First-principles data

Within HSE06, Ga on Al's site next to Ga on Al's site in alpha-Al2O3 [R-3c] (charge +1, spin 1/2, about C1 symmetry, nucleus: Al with 6 O at 1.84 to 1.96 Å, 1.91 Å from the atom with the most spin) (remark: the isotropic part lacks core polarization) is found to have a ²⁷Al principal hyperfine constant A$_{ii}$ (smallest in magnitude) of -13.2 MHz, a principal ²⁷Al hyperfine coupling of second-largest magnitude of -15.9 MHz and a largest-magnitude principal value of the ²⁷Al hyperfine tensor of -16.1 MHz.
A complex of hydrogen in an interstitial position and a titanium-on-aluminum substitution in 2H-AlN (charge -2, spin 1, about Cs symmetry, nucleus: Al with 4 N at 1.82 to 1.91 Å, 3.07 Å from the atom with the most spin, mean of 2 alike) was studied in HSE06 (remark: the isotropic part lacks core polarization), where its ²⁷Al principal hyperfine constant A$_{ii}$ (smallest in magnitude) equals 9.84 MHz, its principal ²⁷Al hyperfine coupling of second-largest magnitude equals 10.6 MHz and its largest-magnitude principal value of the ²⁷Al hyperfine tensor equals 12.0 MHz.